Computed values

gaseous Cu(iPr-amd) (iPr-amd: N,N'-diisopropylacetamidinate) was studied in PBE0-D3(BJ), where its total dipole moment equals 0.06 D, its highest occupied molecular orbital (HOMO) level equals -5.20 eV, its calculated frontier orbital energy gap equals 3.66 eV, its zero-point vibrational energy (ZPVE) equals 638.2 kJ/mol and its entropy S°(T) at T = 298 K equals 501 J/(mol K).